Computed values

With r²SCAN+U+rVV10, we obtain for ordered TiI1.5Br1.5 (No. 6) an energy above hull of 22 meV/atom, a density of 4.46 g/cm³ and a formation energy with spin-orbit coupling of -1.152 eV/atom.